Computed values

a bilayer of GaSe-type GaInS2 (S-In-Ga-S from the bottom) on SnSe2 in AbC CbbC stacking (sites lettered from the bottom, anions in capitals, strained to a common lattice) was studied in r2SCAN+rVV10 (remark: not checked against measurements), where its energy relative to AbC AccA stacking equals 71.17 meV per unit cell, its vertical separation between the closest atomic planes of neighboring layers equals 3.789 Å and its electrostatic potential jump from the vacuum below to the vacuum above equals 343.8 mV.